According to HSE06, the (11-20) face of In2PAs [P-6m2] (9.7 Å film) (remark: doubtful: it includes the strain energy of another functional's geometry) has a surface formation energy of 0.52 J/m2.